Computed values

GaN(10-10), with one F on each top Ga and one H on each top N, etch step *GaF + *NH + HF(g) + HF(g) → *GaF-F + *NH-H + HF(g) (HF splitting its H-F bond over GaF and NH, with a second HF as the proton's relay), 0.99 nm² cell | r2SCAN+rVV10 (remark: not checked against measurements) | co-adsorption energy of the two reactant molecules (negative if bound): -1.25 eV | ΔE (separated reactants → separated products): 1.21 eV | ΔE_r for the most favorable site identified (isolated reactants → isolated products): 0.71 eV | ΔE_rxn from isolated reactants to adsorbed products (before desorption): 0.64 eV
noncrystalline SiO2 with a mixed termination of Me3SiO (2.1 per nm²) and OH (2.1 per nm²), etch step (*O)3Si(OH) + HF(g) + HF(g) → (*O)2SiF(OH) + *OH + HF(g) (HF breaking the Si-O back bond, with a second HF as the proton's relay), scission of the 1.60 Å bond at the Si with starting Si-O bonds of 1.60, 1.61, 1.62 and 1.65 Å, in-plane cell area 1.45 nm² | rev-vdW-DF2//r2SCAN+rVV10 (remark: not checked against measurements; one patch of a glass that a learned potential made; one site of one small amorphous model) | co-adsorption energy of the two reactant molecules (negative if bound): -1.04 eV | ΔE (separated reactants → separated products): 0.52 eV | ΔE_r for the most favorable site identified (isolated reactants → isolated products): -0.94 eV | ΔE_rxn from isolated reactants to adsorbed products (before desorption): 0.09 eV
amorphous Si3N4 substrate covered with NH2 at 4.3 per nm² and NH at 4.3 per nm², etch step (*N)SiF3 + HF(g) + HF(g) → *NH + HF(g) + SiF4(g) (HF breaking the last Si-N back bond, with a second HF as the proton's relay; once the site has reacted with 2 HF; the site also has a dative bond to *NH2), 1.16 nm² surface cell, reaction at Si breaking its 1.73 Å bond, initial-state bond distances 1.61, 1.61, 1.63 Å (F) and 1.73, 2.15 Å (N) | rev-vdW-DF2//r2SCAN+rVV10 (remark: not checked against measurements; one patch of a glass that a learned potential made; one site of one small amorphous model; the surface is metastable, as it has a lower form) | co-adsorption energy of the two reactant molecules (negative if bound): -1.41 eV
hydroxylated monoclinic ZrO2(-111) slab with 2.3 terminal OH, 2.3 bridging OH and 2.3 H2O per nm² of surface, etch step *Zr + *OH + HF(g) + HF(g) → *Zr-F + HF(g) + H2O(g) (HF turning OH into H2O, with a second HF as the proton's relay), 1.33 nm² surface cell | rev-vdW-DF2//r2SCAN+rVV10 (remark: not checked against measurements) | co-adsorption energy of the two reactant molecules (negative if bound): -1.20 eV | ΔE (separated reactants → separated products): -0.46 eV
ZB ZnS(110) with H2S at one per top Zn site, one in three dissociated to SH and H, etch step *Zn + *SH + HF(g) + NH3(g) → *Zn-F + H2S(g) + NH3(g) (HF turning SH into H2S, with NH3 as the proton's relay), 1.22 nm² surface cell | ωB97M-V//r2SCAN+rVV10 (remark: not checked against measurements) | co-adsorption energy of both molecules before reaction (negative if bound): -1.23 eV | ΔE_rxn (separated reactants → separated products): 0.16 eV